clean α-Al2O3(0001) slab, C atom (bonded to O and 2 C) of intact adsorbed hexafluoroacetylacetone (enol), adsorbed at an areal density of 0.73/nm² | r²SCAN ΔSCF on r²SCAN+rVV10 geometries (remark: its lab check passed, but had no case like this; at best metastable, as a reacted form is lower; a bond of the surface opens) | C 1s binding energy (referenced to the vacuum level of the adsorbate-free surface, calibrated to one measured line) 292.43 eV
bare MgO(100), C atom (bonded to 3 H and Si; one of 3 alike) of intact adsorbed SiMe3Cl, coverage 0.71 per nm² | HSE06 ΔSCF on r²SCAN+rVV10 geometries (remark: its lab check passed, but had no case like this; at best metastable, as a reacted form is lower) | C 1s binding energy (referenced to the vacuum level of the adsorbate-free surface, calibrated to one measured line) 289.44 eV
amorphous InGaZnO4 surface at a coverage of 6.9 OH per nm², C atom (in C3H9Si; bonded to 3 H and Si; one of 3 alike) of reacted SiMe3Cl (split into C3H9Si (on O) and Cl (on In)), adsorbed at an areal density of 0.86/nm² | r²SCAN ΔSCF on r²SCAN+rVV10 geometries (remark: its lab check passed, but had no case like this; one small patch, and a learned potential made the glass; the surface is metastable, as it has a lower form; other products may be lower) | C 1s binding energy (referenced to the vacuum level of the adsorbate-free surface, calibrated to one measured line) 289.39 eV
gaseous bis(1-dimethylamino-2-methyl-2-propoxo)nickel (Ni(dmamp)2), C atom (bonded to 3 H and C; one of 4 alike), isolated-molecule calculation | RPBE ΔSCF on r²SCAN+rVV10 geometries (remark: its lab check passed, but lacked some of these elements) | binding energy Eb of the carbon 1s level with respect to the vacuum level on a scale anchored to one measured peak 289.70 eV | shift in C 1s core ionisation energy relative to carbon attached to 4 H in CH4 gas -1.14 eV